TiVGeSi3 (C2), -3.6% uniaxial strain along [100], other dimensions held by SevenNet-l3i5 (machine-learned potential) => strain energy E<sub>s</sub> 14.69 meV/atom, uniaxial stress (tension positive) -9.939 GPa